Compound, Space group, Case, Theory, Remark, Electrical resistivity in the T → 0 limit [μΩ·cm], Concentration-normalised residual resistivity of the defects [μΩ cm per % of sites]
Ta2N, "P-3m1, #164", "random substitution of tantalum by aluminum, 12.1 defects per 100 lattice sites, i.e. 18% of the Ta sublattice, static lattice, directionally averaged", LDA + Kubo-Greenwood on PBEsol geometries, not checked against measurements, 100, 8.2